[transition-state theory on rev-vdW-DF2//r²SCAN+rVV10 (no better than guessing on published processes)] clean Ru(0001) compared with amorphous HfO2 with an OH density of 6.7 nm⁻², initial uptake of tricarbonyl(trimethylenemethane)ruthenium after the inhibitor acetic acid (100 Pa; a layer with a one-molecule gap in each cell wherever it stays), partial pressure of the precursor: 10 Pa (remark: this method missed its lab check on sticking probabilities; first steps on ideal surfaces, not a film's selectivity; one patch of a glass that a learned potential made; the limits are for a further step that takes 1 s or no time; this approach missed its lab check on selectivity; uptake on HfO2 may be too high; uptake on Ru(0001) is rough): lower bound on log10 of the ratio of uptake rates, Ru(0001) to HfO2, at 150 °C = -6.8, upper limit of log10(R_Ru(0001)/R_HfO2) for uptake at 150 °C = -5.4